First-principles data

crystal & system & functional & remark & result \\
\hline
amorphous phase of In-Ga-Zn-O with 10:1:1 cation stoichiometry & In atom (bonded to 6 O at 2.10 to 2.36 Å), defect-free, melt-quenched sample 6 & r2SCAN with semicore states & such values missed their lab check, which had only other elements; a learned potential made the glass & quadrupole coupling C_Q of ¹¹⁵In 187 MHz \\
am-In2O3 & In atom (bonded to 4 O; to 5 O without the defect; 3.61 Å from the defect) at an O vacancy holding one H (charge -1; as H on metal; the missing O was bonded to 3 In; nearest metals In at 1.7 Å, In at 1.9 Å, In at 2.2 Å, In at 3.3 Å and In at 3.7 Å) & r2SCAN meta-GGA & such values missed their lab check, which had only other elements; a learned potential made the glass; the structure isn't a minimum in HSE06; it may ionize in a larger cell; metals trap two of the electrons, and in HSE06 such forms are almost never as stable as charge +1 & quadrupole coupling C_Q of ¹¹⁵In -324 MHz; field-gradient asymmetry η 0.36 \\